DFT results

Crystal & Space group & System & Functional & Remark & Result \\
\hline
amorphous InGaZnO4 of low density (5.53 g/cm³) & - & Ga atom (bonded to 4 O; 3.51 Å from the defect) at interstitial H (charge -1; as H on metal; nearest metals In at 1.8 Å, In at 2.3 Å, Ga at 3.2 Å, Zn at 3.5 Å and Ga at 3.5 Å) & LAK on r²SCAN geometries & such values missed their lab check; a learned potential made the glass; usually not the lowest form at this charge & quadrupole coupling C_Q of ⁷¹Ga 14.3 MHz \\
Nb3Si2 & P4/mbm & r2SCAN structure & LAK & - & ballistic conductance per area (across the (001) plane) 0.433 ×10¹⁵ S/m²; ballistic conductance per area (across the (100) plane) 0.632 ×10¹⁵ S/m²; ballistic conductance per area (across the (110) plane) 0.603 ×10¹⁵ S/m²; ballistic conductance per area (across the (101) plane) 0.494 ×10¹⁵ S/m²; ballistic conductance per area (across the (111) plane) 0.521 ×10¹⁵ S/m² \\
the aqueous cleavage of the Ge-Ge bond of GeH2(GeH3)-GeH3 (a cluster model of germanium) by HO2⁻ (keeping its O-O bond) & - & 3 further explicit waters, etchant at 1 mol/L, direct path with no adduct & ωB97M-V/SMD//B3LYP-D4 & this method missed its lab check & electronic energy of the reactant complex relative to the separated reactants -26.6 kJ/mol; electronic energy of the intermediate relative to the separated reactants (with the bond broken and a new group on the center) 33.8 kJ/mol; electronic energy of the second transition state relative to the separated reactants (H transfer) 66.4 kJ/mol; electronic energy of the product complex relative to the separated reactants -2.9 kJ/mol \\
gas-phase reaction MoO2Br2 + Si(OH)(OSiH3)3 → MoO(OSi(OSiH3)3)(OH)Br2 & - & second reactant: a molecular model of a lone silanol; surface modeled: silica & ωB97M-V//ωB97X-D3(BJ) & - & Eckart tunneling factor at the highest transition state (100 °C) 4.3; Eckart tunneling factor at the highest transition state (200 °C) 2.3; Eckart tunneling factor at the highest transition state (300 °C) 1.8; Eckart tunneling factor at the highest transition state (400 °C) 1.5 \\
gas-phase reaction Co(tmeda)Cl2 → Co(tmeda)Cl + Cl & - & tmeda: tetramethylethylenediamine & ωB97M-V//PBE0-D3(BJ) & not checked against measurements & reaction enthalpy at 298 K 418.0 kJ/mol \\
gaseous Ru(CO)2 & - & name: dicarbonylruthenium & binary-encounter-Bethe (BEB) theory on Hartree-Fock orbitals with an ωB97M-V threshold & not checked against measurements; Hartree-Fock's electronic state may differ from DFT's & total electron-impact ionization cross section at 8 eV 0.0962 Å²; total electron-impact ionization cross section at 10 eV 0.543 Å²; total electron-impact ionization cross section at 12 eV 1.35 Å²; total electron-impact ionization cross section at 15 eV 2.52 Å²; total electron-impact ionization cross section at 20 eV 4.50 Å²; total electron-impact ionization cross section at 30 eV 7.81 Å² \\
gaseous RuHF2⁺ & - & triplet, cation of: difluorohydridoruthenium & ωB97M-V//ωB97X-D3(BJ) & - & electronic energy of the quintet relative to the triplet 0.23 eV \\
bare Al(110) following fluorine adsorption, 26.7 × 10¹⁴ cm⁻² F added & - & removal of one surface atom as Al(g), 0.90 nm² surface cell & RPBE//r²SCAN+rVV10 & not checked against measurements; a rebuilt layer, which a real surface needn't reach; an upper bound & removal energy (at the easiest site found, with any ligands taken from the surface) 3.02 eV \\